First-principles data

Task: estimate the r2SCAN+rVV10 result for the (103) surface of SbAsS3 [Pnma].
Answer: surface energy 0.24 J/m²

Q: What does r2SCAN meta-GGA give for a (113)-oriented surface of Mn2Co4SiP [P4/mmm, tetragonal]?
A: The surface energy is 2.22 J/m².

Q: What does r2SCAN meta-GGA give for a (10-11)-oriented surface of GaVO4 [P3121, trigonal]?
A: The surface energy is 0.83 J/m².

Q: What does r2SCAN meta-GGA give for a (0001)-oriented surface of SrRu2O6 [P-31m, trigonal]?
A: The surface energy is 0.87 J/m².